Task: estimate the r2SCAN result for a Zn atom (bonded to 4 O; 3.24 Å from the defect) at an O vacancy (charge +2; the missing O was bonded to 2 In and 2 Zn; nearest metals Zn at 2.1 Å, In at 2.2 Å, In at 2.3 Å, Zn at 2.4 Å and Zn at 3.2 Å) in amorphous In-Ga-Zn oxide (In:Ga:Zn = 5:1:6) (remark: not checked against measurements; a learned potential made the glass; without the cell's charged background, about 0.2 eV higher per unit of positive charge; with the core hole its sign may differ).
Answer: initial-state ΔBE(Zn 1s) vs. the Zn mean in the defect-free film 0.02 eV and change in the atom's initial-state Zn 1s binding energy on introducing the defect -0.23 eV

Q: What does r2SCAN give for a Zn atom (bonded to 4 O; 2.46 Å from the defect) at interstitial H (charge +1; as a hydroxyl; nearest metals Zn at 2.5 Å, Zn at 2.5 Å, Zn at 2.7 Å, Zn at 2.7 Å and In at 2.8 Å) in amorphous In-Zn oxide (In:Zn = 1:2) (remark: not checked against measurements; a learned potential made the glass; without the cell's charged background, about 0.2 eV higher per unit of positive charge; with the core hole its sign may differ)?
A: The initial-state ΔBE(Zn 1s) vs. the Zn mean in the defect-free film is 0.28 eV and the change in the atom's initial-state Zn 1s binding energy on introducing the defect is 0.24 eV.

Task: estimate the r2SCAN result for a Zn atom (bonded to 5 O; to 4 O without the defect; 2.42 Å from the defect) at interstitial H (charge -1; as a hydroxyl; nearest metals Zn at 2.2 Å, Zn at 2.4 Å, Zn at 2.4 Å, Zn at 2.5 Å and Zn at 2.6 Å) in a-Ga-Zn-O (cation ratio Ga:Zn = 1:2) (remark: not checked against measurements; a learned potential made the glass; metals trap two of the electrons, and in HSE06 such forms are almost never as stable as charge +1; includes a lasting rearrangement of the glass; without the cell's charged background, about 0.2 eV higher per unit of positive charge; with the core hole its sign may differ).
Answer: initial-state ΔBE(Zn 1s) vs. the Zn mean in the defect-free film -0.17 eV and change in the atom's initial-state Zn 1s binding energy on introducing the defect -0.01 eV

Q: What does r2SCAN give for a Zn atom (bonded to 4 O; 3.08 Å from the defect) at an O vacancy holding one H (charge -1; as H on metal; the missing O was bonded to 2 In and 2 Zn; nearest metals Zn at 1.5 Å, In at 1.7 Å, Zn at 2.1 Å, In at 2.5 Å and In at 3.5 Å) in amorphous oxide with a metal composition of In:Ga:Zn = 2:1:3 (remark: not checked against measurements; a learned potential made the glass; it may ionize in a larger cell; metals trap two of the electrons, and in HSE06 such forms are almost never as stable as charge +1; without the cell's charged background, about 0.2 eV higher per unit of positive charge; with the core hole its sign may differ)?
A: The initial-state ΔBE(Zn 1s) vs. the Zn mean in the defect-free film is 0.07 eV and the change in the atom's initial-state Zn 1s binding energy on introducing the defect is 0.00 eV.

Q: What does r2SCAN give for a Zn atom (bonded to 4 O; 3.65 Å from the defect) at an O vacancy holding one H (charge -1; as H on metal; the missing O was bonded to 4 Zn; nearest metals Zn at 1.6 Å, Zn at 1.8 Å, Zn at 2.1 Å, Zn at 2.3 Å and Zn at 3.1 Å) in amorphous Ga-Zn oxide (Ga:Zn = 1:5) (remark: not checked against measurements; a learned potential made the glass; it may ionize in a larger cell; metals trap two of the electrons, and in HSE06 such forms are almost never as stable as charge +1; without the cell's charged background, about 0.2 eV higher per unit of positive charge; with the core hole its sign may differ)?
A: The initial-state ΔBE(Zn 1s) vs. the Zn mean in the defect-free film is -0.23 eV and the change in the atom's initial-state Zn 1s binding energy on introducing the defect is -0.26 eV.

Task: estimate the r2SCAN result for a Zn atom (bonded to 4 O; 3.82 Å from the defect) at an O vacancy (charge +2; the missing O was bonded to 2 In and 2 Zn; nearest metals In at 2.4 Å, In at 2.5 Å, Zn at 2.6 Å, Zn at 2.6 Å and Zn at 3.4 Å) in amorphous In-Zn oxide (In:Zn = 1:5) (remark: not checked against measurements; a learned potential made the glass; without the cell's charged background, about 0.2 eV higher per unit of positive charge; with the core hole its sign may differ).
Answer: initial-state ΔBE(Zn 1s) vs. the Zn mean in the defect-free film -0.19 eV and change in the atom's initial-state Zn 1s binding energy on introducing the defect -0.04 eV

Q: What does r2SCAN give for a Zn atom (bonded to 4 O; 3.53 Å from the defect) at interstitial H (charge +1; as a hydroxyl; nearest metals Ga at 2.4 Å, Ga at 2.5 Å, Ga at 2.6 Å, Zn at 2.9 Å and Zn at 3.1 Å) in a-Ga-Zn-O (cation ratio Ga:Zn = 1:1) (remark: not checked against measurements; a learned potential made the glass; includes a lasting rearrangement of the glass; without the cell's charged background, about 0.2 eV higher per unit of positive charge; with the core hole its sign may differ)?
A: The initial-state ΔBE(Zn 1s) vs. the Zn mean in the defect-free film is 0.12 eV and the change in the atom's initial-state Zn 1s binding energy on introducing the defect is -0.07 eV.

Task: estimate the r2SCAN result for a Zn atom (bonded to 3 O; 3.40 Å from the defect) at an O vacancy holding two H (charge 0; as two H on metals; the missing O was bonded to 2 Ga and 1 Zn; nearest metals Zn at 1.7 Å, Ga at 1.9 Å, Ga at 2.1 Å, Ga at 3.1 Å and Zn at 3.3 Å) in amorphous oxide with a metal composition of In:Ga:Zn = 1:2:1 (remark: not checked against measurements; a learned potential made the glass; with the core hole its sign may differ).
Answer: initial-state ΔBE(Zn 1s) vs. the Zn mean in the defect-free film 0.24 eV and change in the atom's initial-state Zn 1s binding energy on introducing the defect 0.05 eV